According to DFT-PBE, iron titanium oxide (FeTi2O4) (Fd-3m) (remark: doubtful: it includes the strain energy of another functional's geometry) has an E_f of -2.5 eV per atom.